Calculated properties

Q: What does DFT-r2SCAN give for a Ga atom (with a share of the trapped electrons; neighbours O at 1.85, 1.98 and 1.98 Å; nearest metal Ga at 2.53 Å; 1.54 Å from the defect) at an O vacancy with one H 2.0 Å away (charge -1; as H on metal; the missing O was bonded to 3 Ga; the metals nearest to the vacant site are Ga at 1.2 Å, Ga at 1.5 Å, Ga at 2.9 Å, Ga at 3.3 Å and Ga at 3.5 Å) in a-Ga-Zn-O (cation ratio Ga:Zn = 5:1) (remark: not checked against measurements; a learned potential made the glass; metals trap two of the electrons; includes a lasting rearrangement of the glass; without the cell's charged background, about 0.2 eV higher per unit of positive charge; with the core hole its sign may differ)?
A: The initial-state Ga 1s binding-energy shift (relative to its element's mean in the defect-free film) is 0.12 eV and the initial-state Ga 1s binding-energy shift (relative to the same atom without the defect) is -0.23 eV.